The band of the C-Si stretch of SiH bonded to C and two Cl (mixed with the skeletal bend at C bonded to four Si; one mode per cell) at the reacting site after the step SiH2Cl2(g) → SiHCl2* + H* (at the two atoms of one dimer (bare Si and bare C)) on clean Si(001)-2×1 (2.4 nm² cell) was studied in rev-vdW-DF2 (remark: not checked against measurements; the product may have lower forms), where its infrared intensity I<sub>⊥</sub> (per cell, field perpendicular to the surface plane) equals 13 km/mol. Within rev-vdW-DF2, the band of the bend of OH bonded to Si (the higher in wavenumber of 2 such; one mode per cell) at the reacting site before the step O-H* + O-SiH3* → (O)2SiH2* + H2 (earlier: SiH3(NiPr2) binds at O-H and loses NiPr2 as HNiPr2) on SiO<sub>2</sub> (amorphous, surface OH: 4.1 nm⁻²) (computational cell 1.5 nm² in area) (remark: not checked against measurements; one small patch, and a learned potential made the glass) is found to have an infrared intensity I<sub>⊥</sub> (per cell, field perpendicular to the surface plane) of 34 km/mol.